DFT results

With rev-vdW-DF2, we obtain for CH$_{3}$* on CH-precovered Si-terminated t-WSi$_{2}$(112) (4.8 CH per nm²) (1.24 nm² cell) (remark: the surface itself rearranges) a shortest C-Si distance (adsorbate C, surface Si) of 1.90 Å and a C–H bond distance in the adsorbate of 1.10 Å.
Calculations on HCHO adsorbed on Si-terminated NbSi2(10-12) precovered with 15.6 Si per nm² (1.53 nm² cell) with rev-vdW-DF2 (remark: the surface itself rearranges; the layer rearranges into a lower form than its reference; an adsorbed state may be short-lived; the layer has a lower arrangement that the search missed; the layer is metastable) yield a shortest C-Si distance (adsorbate C, surface Si) of 2.00 Å, a shortest O-Si distance (adsorbate O, surface Si) of 1.67 Å, a maximum C–H bond distance in the adsorbate of 1.11 Å and a C–O bond distance in the adsorbate of 1.43 Å.